Calculated properties

With PBEsol on HSE06 geometries, we obtain for a Tc atom occupying a Hf lattice site in monoclinic HfO2 (defect charge +2, electron spin 1/2, point symmetry ~C1) a total net spin on hafnium atoms of 0.03 electrons, a total net spin on oxygen atoms of 0.27 electrons and a total net spin on technetium atoms of 0.71 electrons.